First-principles data

1. the reaction Ir(hfac)(CO)2* → Ir(hfac)(CO)* + CO* on Ir(211) precovered with 5.5 CH3 per nm², 1.82 nm² cell, hfac: hexafluoroacetylacetonate: r2SCAN+rVV10//rev-vdW-DF2 (remark: the same calculation in rev-vdW-DF2 missed its lab check on clean surfaces' barriers; the saddle has no imaginary mode on a rigid slab) activation energy from the adsorbed reactant 0.00 eV, apparent activation barrier, referenced to the gas-phase reactant -3.39 eV, E$_{TS}$(covered) − E$_{TS}$(clean), both relative to the gas phase 1.60 eV
2. Al(111) clean surface, reaction GaMe3 → GaMe2* + Me* (dissociative adsorption), 1.10 nm² surface cell: transition-state theory on rev-vdW-DF2//r2SCAN+rVV10 (remark: r2SCAN+rVV10 missed its lab check on barriers) log10 r (r in s⁻¹ per free site), from the gas phase at 1 Torr and 300 °C 4.2, log10 r (r in s⁻¹ per free site), from the gas phase at 1 Torr and 400 °C 3.7
3. Ge(111) surface with each topmost Ge atom bonded to one H atom, etch step (*Ge)SiH2(OH) → *GeH + SiH(OH)(g) (SiH(OH) leaving), 1.25 nm² surface cell: HSE06-D3(BJ)//r2SCAN+rVV10 (remark: its k-points omit Γ, so the gap may be too wide; the saddle covers only part of the step) calculated electronic band gap of the thin slab in the transition structure, with surface states included 1.83 eV
4. Er:HfO$_2$ in the antipolar Pbca phase, 6.25 cation% Er, with compensating V_O on 1.56% of O sites, 0% biaxial strain relative to the polar phase's (001) plane, lowest-energy orientation for this phase, one Hf$_{30}$Er$_2$O$_{63}$ SQS cell: DFT (LDA) (remark: not checked against measurements; 4f levels left out) calculated bandgap (counting any defect levels) 3.88 eV
5. hafnon (hafnium(IV) silicate), manganese substitutional on hafnium, spin-5/2 center with charge +2, near-Cs symmetry: PBEsol on HSE06 geometries total spin-up minus spin-down population of the Hf atoms -0.01 electrons, total spin-up minus spin-down population of the Mn atoms 2.75 electrons, total spin-up minus spin-down population of the O atoms 2.25 electrons, total spin-up minus spin-down population of the Si atoms 0.01 electrons
6. HfF4(100), ligand transfer F* + CCl4 → Cl* + CFCl3, which hands Cl to a top Hf atom (originally bonded to 6 F), 1.52 nm² cell: ωB97M-V//r2SCAN+rVV10 (remark: r2SCAN+rVV10 missed its lab check on barriers; a more strongly bound state lies off this path) overall energy barrier, desorption included (largest energy rise from any state to any later state) 0.51 eV
7. amorphous oxide with a metal composition of In:Ga:Zn = 10:1:1, O atom (neighbours In at 2.09 Å (which has 5 O), In at 2.22 Å (6 O), In at 2.24 Å (6 O), In at 2.25 Å (6 O)), undefected host, quenched structure no. 5: LAK ΔSCF on r2SCAN geometries (remark: not checked against measurements; a learned potential made the glass) O 1s BE shift vs. mean O BE of the defect-free film 0.12 eV
8. V_Ga near the interface of Si$_3$N$_4$ on the polar faces of Al$_{0.25}$Ga$_{0.75}$N, 0.7 Å from interface 1 toward the Al$_{0.25}$Ga$_{0.75}$N bulk, metal-polar (0001) Al$_{0.25}$Ga$_{0.75}$N/Si$_3$N$_4$ boundary, bonds to 4 N: DFT-HSE06 (remark: one site in one model; includes a wider rearrangement of the stack; not converged with the cell's size; this method missed its lab check; includes rebonding) ΔQ (+3/+1) 8.4 amu^½ Å
9. SiO$_2$(101) (α-cristobalite, 4.9 single silanols/nm²), band of the O-C stretch of CH bonded to two C and O (mixed with the rock of CH3 bonded to C; the higher in wavenumber of 2 such; one mode per cell) at the reacting site after the step O-SiMe3* + [AlMe2(OiPr)]2 → O-Al2Me3(OiPr)2* + SiMe4 (earlier: SiMe3(NMe2) binds at O-H and loses NMe2 as HNMe2), cell area 1.6 nm²: DFT-PBEsol (remark: such values missed their lab check in r2SCAN+rVV10; the product may have lower forms) ω$_{harm}$ 988 1/cm
10. OH-terminated β-Ga$_2$O$_3$(010) with 5.8 terminal OH/nm² plus 5.8 bridging OH/nm², reaction O-GaEt2* + N2O → O-GaEt(OEt)* + N2 (oxidant's insertion; following O-H* + GaEt3 → O-GaEt2* + C2H6; the grafted Ga is bonded to one O and one OH of the surface), 1.37 nm² surface cell: HSE06-D3(BJ)//r2SCAN+rVV10 (remark: not checked against measurements) transition-state energy relative to the adsorbed state 2.35 eV, relative energy of the transition state (zero = separated reactants) 2.04 eV, E$_a$,rev (from adsorbed products) 5.51 eV, overall activation energy, largest rise from any state to a later one, with desorption included 2.35 eV
11. monoclinic zirconium(IV) oxide (space group No. 14), hydrogen substitutional on oxygen, O site with CN = 3, net defect charge -1 e: DFT-PBEsol (remark: rough, as an atom is too loosely held to be harmonic; sensitive to a small gap between the defect's levels) on-site spring constant k$_{min}$ of hydrogen in the most compliant direction 0.8 eV/Å², middle eigenvalue of the on-site force-constant matrix of H 4.7 eV/Å², largest eigenvalue of the on-site force-constant matrix of H 7.5 eV/Å²
12. amorphous Ga-Zn-O with Ga:Zn = 1:1, Ga atom (bonded to 4 O at 1.81 to 1.87 Å), undefected host, quenched structure no. 6: HSE06 on r2SCAN geometries (remark: such values missed their lab check; a learned potential made the glass) ⁷¹Ga quadrupole coupling constant (C_Q) 14.0 MHz